## NiRu7 (P-6m2), -0.5% biaxial strain in the (10-10) plane
PBEsol results
volume: 12.9 Å³ per atom

## Ba2Li6In (P-3m1)
PBEsol results
volume: 27.7 Å³ per atom

## V3MoC4 (P4/mmm)
r2SCAN results
volume: 9.3 Å³ per atom

## ordered Ga0.2Al0.8N (Imm2)
N12 results
volume: 10.3 Å³ per atom

## Y2ScHf3Ir6 (Immm)
PBEsol results
volume: 17.6 Å³ per atom

## WOCl2 (C2/m), at 1.5 GPa
rev-vdW-DF2 results
volume: 18.2 Å³ per atom

## Co2CuAl4 (C2/m)
HSEsol results
remark: doubtful
volume: 13.6 Å³ per atom

## Ti2Co5NiAl4 (I4/mmm)
PBEsol results
volume: 11.8 Å³ per atom